When MgAg6Cl8 (Fm-3m) (+1.6% biaxial strain in the (110) plane) is calculated with PBE0@PBE, the computed band gap Eg is 3.31 eV.
We ran PBE0@PBE on trigonal SnHf3S8 (P-3m1) ((0001)-plane biaxial strain: +3%) and found that its computed band gap Eg is 2.42 eV.
When trigonal B2NP (P3m1) is calculated with DFT (LDA), the computed band gap Eg is 0.33 eV.
When monoclinic W4S5Se3 (Pm) (Pm atomic arrangement with 40% mixed pairs) is calculated with r2SCAN0, the computed band gap Eg is 2.11 eV.
When hexagonal Co6ZrGe3Si3 (P-6m2) (pressure: 6 GPa) is calculated with WC, the computed band gap Eg is 0.00 eV.
We ran PBE+D3(BJ) on trigonal PtTeSe (P3m1) and found that its computed band gap Eg is 0.00 eV.
When LaFe2AsN (Cmcm) is calculated with DFT-PBEsol, the computed band gap Eg is 0.00 eV.
Measurements on AlAs (F-43m) find a band gap of 2.16 eV (approximate). We ran GW (G0W0 from PBE) on wurtzite AlAs (P63mc) and found that its computed band gap Eg is 2.36 eV.
When orthorhombic In8SeSTe6 (Cmm2) (under uniaxial strain of +3% in the [010] direction) is calculated with DFT-HSE06, the computed band gap Eg is 0.44 eV.
When tetragonal CdZn3 (I4/mmm) is calculated with DFT-r2SCAN, the computed band gap Eg is 0.00 eV.
We ran DFT-HSE06 on monoclinic Mn2STe (Cm) and found that its computed band gap Eg is 1.37 eV.
We ran r2SCAN+rVV10 on monoclinic titanium orthosilicate (TiSiO4) (P2) (pressure: 5 GPa) and found that its computed band gap Eg is 4.18 eV.
We ran LDA (VWN) on orthorhombic NiTiSi2 (Pmn21) and found that its computed band gap Eg is 0.00 eV.
We ran vdW-DF-cx on rhombohedral zinc silicon nitride (ZnSiN2) (R3m) ((10-10)-plane biaxial strain: -1.5%) and found that its computed band gap Eg is 0.71 eV.
We ran HSE06@PBE on ZnSnS3 (P3m1) (started as Cm) and found that its computed band gap Eg is 1.40 eV.
When monoclinic Hg6SSe5 (Cm) is calculated with vdW-DF-cx+U, the computed band gap Eg is 0.00 eV.
When trigonal Al3SbAs2 (P3m1) is calculated with B3PW91, the computed band gap Eg is 1.88 eV.
In experiments on unstrained S (Fddd), the band gap is 2.6 eV (300 K). We ran DFT (LDA) on S (P3221) (+1.5% biaxial strain in the (0001) plane) and found that its computed band gap Eg is 1.86 eV.
In experiments on unstrained PtGe2 (Pnnm), the band gap is 0 eV (metallic, no gap). When orthorhombic platinum digermanide (PtGe2) (Pnnm) ((100)-plane biaxial strain: -0.5%) is calculated with DFT-PBE, the computed band gap Eg is 0.00 eV.
We ran GW (G0W0 from PBE) on trigonal In2PAs (P3m1) and found that its computed band gap Eg is 0.58 eV.
We ran DFT-r2SCAN on tetragonal barium aluminum tantalate (Ba2AlTaO6) (P4/mmm) ((001)-plane biaxial strain: -1%) and found that its computed band gap Eg is 1.21 eV.
We ran rSCAN on TaReSe4 (P-6m2) (at 1 GPa) and found that its computed band gap Eg is 0.00 eV.
When trigonal Ti2SnS6 (P-3m1) is calculated with DFT-HSE06, the computed band gap Eg is 0.81 eV.
When Cu2CdSnSe4 (tetragonal, I-42m) at ambient pressure is measured, the band gap is 0.96 eV. We ran DFT-PBEsol on stannite copper cadmium tin selenide (I-42m) (pressure: 1 GPa) and found that its computed band gap Eg is 0.00 eV.
When trigonal Mo4S7Se (P3m1) (pressure: 3 GPa) is calculated with HSE06@PBE, the computed band gap Eg is 0.90 eV.
Measurements on unstrained NbSe2 (2H, P63/mmc) find a band gap of 0 eV (a metal, no gap). When 3R-NbSe2 (R3m) (-4.5% biaxial strain in the (0001) plane, other dimensions held) is calculated with PBE+D3(BJ), the computed band gap Eg is 0.00 eV.
When Fe5Pt3 (Im-3m) (on the lattice of Fe5Ni3) is calculated with DFT-PBE, the computed band gap Eg is 0.00 eV.
When orthorhombic Al3Ga2N4As (Imm2) is calculated with MS2, the computed band gap Eg is 0.00 eV.
We ran DFT-PBEsol on orthorhombic TaBiPb2O6 (Amm2) (applied [001]–[100] shear of +3.38%) and found that its computed band gap Eg is 1.53 eV.
We ran DFT-r2SCAN on tetragonal Pd2GeSi2 (I4/mmm) and found that its computed band gap Eg is 0.00 eV.
As measured, PtS (tetragonal, B17, P42/mmc) has a band gap of 0.64 eV (polycrystal, thermal gap, p-type). When tetragonal platinum(II) sulfide ((001)-plane biaxial strain: -2%) is calculated with GW (G0W0 from PBE), the computed band gap Eg is 0.95 eV.
When Ba2NbSnO6 (P4/mmm) (at 10 GPa) is calculated with DFT-r2SCAN, the computed band gap Eg is 0.00 eV.